DFT results

HfMoO5 (space group C2), at 8 GPa by PBEsol → longest center-to-vertex distance in the O coordination polyhedron 2.141 angstrom, ΔV/V -6.407 %
HfO₈SiZr₂ (space group C2/m, no. 12), -3% uniaxial strain along [100] by PBEsol → longest center-to-vertex distance in the O coordination polyhedron 2.113 angstrom, mean lateral strain ε_lat 1.009 %
CO₆Si₂ (space group C2, no. 5), -1% uniaxial strain along [010] by PBE → longest center-to-vertex distance in the O coordination polyhedron 1.622 angstrom, mean lateral strain ε_lat 0.254 %
N₂O₃Zr₃ (space group Cmc2₁, no. 36), -2% biaxial strain in the (100) plane by PBEsol → longest center-to-vertex distance in the O coordination polyhedron 2.314 angstrom, out-of-plane strain ε_⊥ for the (100) orientation 1.939 %
O₁₃V₆ (space group C2/m, no. 12), -1% biaxial strain in the (001) plane by PBE → longest center-to-vertex distance in the O coordination polyhedron 2.078 angstrom, out-of-plane strain ε_⊥ for the (001) orientation 1.115 %
Nb₂O₅ (space group Pmmn, no. 59), +1.2% biaxial strain in the (001) plane by PBE → longest center-to-vertex distance in the O coordination polyhedron 2.248 angstrom, out-of-plane strain ε_⊥ for the (001) orientation -0.695 %
AlTaO4 (space group C2/m), -0.75% biaxial strain in the (001) plane by PBE → longest center-to-vertex distance in the O coordination polyhedron 2.172 angstrom, out-of-plane strain ε_⊥ for the (001) orientation 0.459 %
Nb3MoO8 (space group C222), -1.5% uniaxial strain along [001] by PBEsol → longest center-to-vertex distance in the O coordination polyhedron 2.170 angstrom, mean lateral strain ε_lat 0.536 %
CaFeOS (space group Cmc2₁, no. 36), -0.5% biaxial strain in the (001) plane by PBE → longest center-to-vertex distance in the O coordination polyhedron 1.881 angstrom, out-of-plane strain ε_⊥ for the (001) orientation 0.576 %
AgCuO (space group Cmme, no. 67), at 10 GPa by PBEsol → longest center-to-vertex distance in the O coordination polyhedron 1.817 angstrom, ΔV/V -15.42 %
Nb₂O₆SrTa (space group Amm2, no. 38), -3% biaxial strain in the (100) plane by LDA → longest center-to-vertex distance in the O coordination polyhedron 2.136 angstrom, out-of-plane strain ε_⊥ for the (100) orientation 3.016 %
La₃NbO₁₄TaY₃ (space group P1, no. 1) by PBEsol → longest center-to-vertex distance in the O coordination polyhedron 2.443 angstrom
goethite (FeHO₂) (space group Pnma, no. 62), +0.75% biaxial strain in the (001) plane by PBE (remark: not the ground state) → longest center-to-vertex distance in the O coordination polyhedron 2.004 angstrom, out-of-plane strain ε_⊥ for the (001) orientation -0.449 %
beta-CuGaO₂, -1% biaxial strain in the (100) plane by PBEsol → longest center-to-vertex distance in the O coordination polyhedron 1.945 angstrom, out-of-plane strain ε_⊥ for the (100) orientation 1.279 %
Ga₂O₅Si (space group Pnnm, no. 58), +0.5% biaxial strain in the (010) plane by PBE → longest center-to-vertex distance in the O coordination polyhedron 1.913 angstrom, out-of-plane strain ε_⊥ for the (010) orientation -0.411 %
HfO₆Sr₂Ti (space group Amm2, no. 38) by PBE → longest center-to-vertex distance in the O coordination polyhedron 2.083 angstrom